Crystal; Symmetry; Case; Functional; Remark; Result
La4PtCu2Pd; Pmm2; -; PET-OMat-S (machine-learned potential); without LO-TO splitting; top optical phonon 130 cm-1
MoNb2C; Cmcm; on the lattice of MoCr2C; SG4; -; density of states within about 0.2 eV of the Fermi level 0.444 states/eV per atom
Ge6Se5Te; C2/m; -; MACE-MPA-0 (machine-learned potential); -; bulk modulus 33 GPa
Mn2Ni3Au3; Pmmm; -; GGA-PBEsol; without LO-TO splitting; top optical phonon 237 cm-1